Computed values

* Co7RhNi2 in P3m1, No. 156: PBEsol ΔEf 0.0 eV/atom
* YSc2Ga2N5 in R3m, No. 160: SevenNet-0 (machine-learned potential) ΔEf -1.1 eV/atom
* ordered FeIn0.125Ga0.125Al0.75 in Fmmm, No. 69, no spin: BEEF-vdW D(E) averaged from about 0.4 eV below to about 0.4 eV above EF 1.462 states/eV per atom
* WPd4 in R-3m, No. 166: PET-OMat-S (machine-learned potential) bulk modulus K 185 GPa
* Zr2VS4Te2 in Cm: HSE06+D3(BJ) magnetic moment 0.2 μ_B/atom
* ZrTa2Fe3 in P4/mmm, No. 123, -1.2% biaxial strain in the (001) plane: PBEsol D(E) averaged from about 0.2 eV below to about 0.2 eV above EF 0.781 states/eV per atom, spin polarization near the Fermi level 52.93 %, highest spin magnetic moment among all atomic sites 0.831 Bohr magnetons, magneto-crystalline anisotropy energy per atom (positive values indicate an easy axis) -0.097 meV per atom, E_MCA/V (easy axis positive) -1.092 MJ/m³, orbital magnetic moment μL of the most magnetic species 0.019 Bohr magnetons
* TlNO2 in P3121, No. 152: optB88-vdW electron band mass 1.12 m_0
* Ca2AsI in P3m1, +3.38% shear strain between [0001] and [1-100]: PBEsol (remark: doubtful) electron band mass 0.74 m_0
* AlGa3S4Br4 in Cm: PET-OMAD-S+D3(BJ) (machine-learned potential) cell volume per atom 24 Å³/atom
* BaPdPt2O6 in Cmmm, No. 65: r²SCAN (remark: doubtful: two programs disagree under PBEsol) D_calc 9.350 g/cm^3
* Fe7RhNi2 in P3m1: PBEsol (remark: doubtful) D(E) averaged from about 0.2 eV below to about 0.2 eV above EF 1.238 states/eV per atom, spin polarization near the Fermi level -12.22 %, highest spin magnetic moment among all atomic sites 2.450 Bohr magnetons
* LaTiNO2 in I212121, No. 24, +2% biaxial strain in the (001) plane: r²SCAN electron band mass 0.96 m_0
* Fe2Co2Ga in R-3m: LDA lowest q = 0 optical phonon frequency ν_opt (minus sign if imaginary) 200.8 cm^-1
* PrAgAl3 in I4mm, No. 107, +1.5% biaxial strain in the (100) plane, other dimensions held: PBEsol mean NN distance 2.682 Å, minimum first-shell coordination distance d_min of Pr 3.195 Å, d_max from Pr to its first coordination shell 3.676 Å
* Li3PO4 in I-42m, No. 121: HSE06 electron band mass 0.61 m_0
* NaAgZnSnS4 in I-4, No. 82, +3% biaxial strain in the (100) plane: WC computed direct gap Eg,dir 0.820 eV
* ordered In0.75Ga0.25P0.25As0.75 in P3m1, No. 156, -0.75% biaxial strain in the (0001) plane: PBE0 computed direct gap Eg,dir 1.238 eV
* Fe2Mn in C2/m, No. 12, +3% uniaxial strain along [010]: HSE06 D(E) averaged from about 0.4 eV below to about 0.4 eV above EF 0.400 states/eV per atom, highest spin magnetic moment among all atomic sites 3.439 Bohr magnetons
* Ni2Fe2Co2Pd in Pm, No. 6, Pm order with 46% unlike pairs: WC magnetic moment 1.5 μ_B/atom
* C5H12O4 in I-4, No. 82: rVV10 orientationally averaged effective hole mass (harmonic average) 3.040 m_0
* Fe3Ni7 in C2/m, +4.5% biaxial strain in the (001) plane: HSE03 computed electronic band gap 0.0 eV
* stannite Cu2CdSnS4 in I-42m, No. 121, +1% uniaxial strain along [110]: PBEsol computed electronic band gap 0.0 eV [lab value: unstrained Cu2CdSnS4 (stannite, I-42m): band gap 1.24 eV (300 K, direct, average or recommended value)]
* In4Ga2Te3Se3 in P3m1, -2.4% biaxial strain in the (0001) plane: PET-MAD-S 1.6+D3(BJ) (machine-learned potential) E_strained − E_unstrained 9.292 meV per atom, mean biaxial stress (tension positive) -2.117 GPa
* H2Ca2O3 in P-3m1, No. 164, +1.6% uniaxial strain along [11-20]: rev-vdW-DF2 computed direct gap Eg,dir 3.735 eV
* InPTe in C2/m, No. 12: optB88-vdW cell volume per atom 30 Å³/atom
* KAg3ZnC6N6 in P312: SevenNet-0 (machine-learned potential) elastic constant C44 4.37 GPa, polycrystalline Poisson's ratio ν (Hill average) 0.406, longitudinal sound speed in the polycrystalline material 3.402 km s⁻¹, transverse sound velocity vt of the polycrystalline aggregate 1.350 km s⁻¹, Debye temperature from elastic wave velocities 167.3 K
* ScAlPAs in Cm, No. 8: PBEsol+SOC (remark: doubtful: the gap is so narrow that the bands may be crossed or inverted) computed electronic band gap 0.1 eV
* Sn3S2Se2Te2 in P3m1, P3m1 order with 0% unlike pairs: r2SCAN+D3(BJ) D_calc 5.675 g/cm^3, mean NN distance 2.732 Å, cell length a 3.859 Å, c lattice constant 37.82 Å
* ordered TaSb0.5As0.25P0.25 in P-3m1, No. 164, on the lattice of Hf4Sb2AsP: PBEsol bulk modulus K 101 GPa
* C2H4O2SSe in Pc, No. 7, -1% uniaxial strain along [010]: DD-PBE0 computed electronic band gap 6.0 eV
* LaSeI in Pnma: r²SCAN computed direct gap Eg,dir 3.214 eV
* MgNi6Ga in P4/mmm, No. 123: MACE-MPA-0 (machine-learned potential) (remark: without LO-TO splitting) highest Γ-point phonon frequency 318 cm^-1